According to rev-vdW-DF2, LuScO3 (R3m, #160) (remark: doubtful: the cell isn't fully relaxed) has a computed direct band gap of 3.313 eV.